SiOCH, modeled as methylated amorphous SiO2 with 2.8 Si-CH3 and 1.4 OH per nm², reaction [C4H9O3P]H* + HfCl4 → [C4H9O3P]HfCl3* + HCl at a full inhibitor layer of butylphosphonic acid (bound by BuPO3H2 + OH* → PC4H10O3* + H2O; 0.7 per nm²), 1.45 nm² cell, gas at 10 Pa | transition-state theory on ωB97M-V//r2SCAN+rVV10 (remark: not checked against measurements; a chelated product may be lower; no saddle was found; one patch of a glass that a learned potential made; the products lie above the transition state; the slab may have a lower form; with estimated vibrations) | log10 of the net rate per site in s⁻¹, ignoring competing reactions (150 °C) 0.0 | log10 of the net rate per site in s⁻¹, ignoring competing reactions (250 °C) 3.1 | log10 of the net rate per site in s⁻¹, ignoring competing reactions (350 °C) 4.0
amorphous Si3N4 with 4.3×10¹⁴ cm⁻² NH2 and 4.3×10¹⁴ cm⁻² NH, reaction N-H* + WCl5 → N-WCl4* + HCl at a full inhibitor layer of acetylacetone (enol) (bound by Hacac + NH2* → C5H7O2* + NH3; 3.4 per nm²), less one molecule per cell,, 1.16 nm² cell, gas at 10 Pa | transition-state theory on rev-vdW-DF2//r2SCAN+rVV10 (remark: not checked against measurements; from a constrained structure, not a true saddle; its edge-sharing tetrahedra may be unusually reactive; one patch of a glass that a learned potential made; the slab has a lower form; the true top may be higher; with estimated vibrations) | log10 of the net rate per site in s⁻¹, ignoring competing reactions (250 °C) -7.3 | log10 of the net rate per site in s⁻¹, ignoring competing reactions (400 °C) -5.5 | log10 of the net rate per site in s⁻¹, ignoring competing reactions (550 °C) -4.8
Ru (0001), bare, reaction [C4H10O3P]H* + Hf(MeCp)2Me(OMe) → [C4H10O3P]Hf(MeCp)2(OMe)* + CH4 (Hf(MeCp)2Me(OMe) = methoxo(methyl)bis(methylcyclopentadienyl)hafnium) at a full inhibitor layer of butylphosphonic acid (bound by BuPO3H2 → PC4H10O3* + ½ H2; 5.7 per nm²), less one molecule per cell,, 1.57 nm² cell, gas at 10 Pa | transition-state theory on rev-vdW-DF2//r2SCAN+rVV10 (remark: not checked against measurements; from a constrained structure, not a true saddle; the final products' energy is unknown; the reference layer relaxed to a lower form; with estimated vibrations) | log10 of the net rate per site in s⁻¹, ignoring competing reactions (150 °C) -42.6 | log10 of the net rate per site in s⁻¹, ignoring competing reactions (250 °C) -35.4 | log10 of the net rate per site in s⁻¹, ignoring competing reactions (350 °C) -30.4
a-Al2O3 with an OH site density of 7.2 sites/nm², reaction Mo(C6H6)2 → Mo(C6H6)* + C6H6 at a full inhibitor layer of acetic acid (bound by AcOH + OH* → C2H3O2* + H2O; 5.4 per nm²), less one molecule per cell,, 1.11 nm² cell, gas at 10 Pa | transition-state theory on rev-vdW-DF2//r2SCAN+rVV10 (remark: not checked against measurements; a lower path may exist; a structure isn't fully relaxed; an unconfirmed saddle; one patch of a glass that a learned potential made; the reference layer relaxed to a lower form; the separated products may be too high; the slab has a lower form; with estimated vibrations) | log10 of the net rate per site in s⁻¹, ignoring competing reactions (150 °C) -23.1 | log10 of the net rate per site in s⁻¹, ignoring competing reactions (250 °C) -18.1 | log10 of the net rate per site in s⁻¹, ignoring competing reactions (350 °C) -14.6